Simulation summary

Compound	Case	Functional	Remark	Nuclear quadrupole coupling constant C_Q of ¹⁷O [MHz]	EFG tensor asymmetry
underdense amorphous InGaZnO₄ of density 4.75 g/cm³	O atom (neighbours Ga at 1.83 Å (which has 4 O), Zn at 1.90 Å (4 O), Ga at 1.96 Å (3 O); 2.8 Å from the defect) at interstitial H (charge -1; as H on metal; nearest metals Ga at 1.5 Å, Ga at 3.6 Å, Ga at 3.6 Å and Zn at 3.9 Å)	HSE06 on r2SCAN geometries	such values missed their lab check; a learned potential made the glass; usually not the lowest form at this charge	5.93	0.46